DFT results

MoO4Sn2 in Pbam by r2SCAN+rVV10 => heat of formation -1.71 eV per atom
Cu2IrTi in Pnma by r²SCAN => heat of formation -0.39 eV per atom